Calculated properties

amorphous InGaZnO4 cooled from the melt at 270 K/ps, O atom (of a hydroxyl; neighbours Ga at 1.91 Å (which has 4 O), In at 2.24 Å (5 O), Zn at 2.33 Å (5 O); H at 0.973 Å; 0.97 Å from the defect) at interstitial H (charge -1; as a hydroxyl; nearest metals Ga at 2.5 Å, Zn at 2.6 Å, Ga at 2.6 Å, In at 2.8 Å and Ga at 3.0 Å) by LAK ΔSCF on r²SCAN geometries (remark: a learned potential made the glass; metals trap two of the electrons, and in HSE06 such forms are almost never as stable as charge +1; includes a lasting rearrangement of the glass; without the cell's charged background, about 0.2 eV higher per unit of positive charge) -> core-level O 1s binding-energy shift (relative to its element's mean in the defect-free film) 2.08 eV
alpha-quartz SiO2 in P3221, Zr on Si's site next to a vacancy of Si, charge 0, atom: O with 2 O at 1.44 to 1.48 Å and 1 Zr at 2.47 Å, part of the defect by HSE06 ΔSCF on r²SCAN geometries (remark: such values missed their lab check) -> core-level O 1s binding-energy shift (relative to the perfect crystal) 4.19 eV